DFT results

Calculations on tetragonal HfCr₅Ga₂ (space group No. 115) with SOGGA yield a volume of 12.8 Å³/atom. Calculations on tetragonal Mg₂ScSn (space group No. 123) (at 6 GPa) with LDA yield a volume of 18.8 Å³/atom. With r2SCAN, we obtain for Zn4SSe3 (space group P-43m) (at 2 GPa) a volume of 21.3 Å³/atom. Calculations on monoclinic Pb₅SnS₂Te₄ (space group No. 6) (biaxial ε∥ = -3.6%, (100) plane) with r2SCAN+rVV10 yield a calculated band gap of 0.31 eV.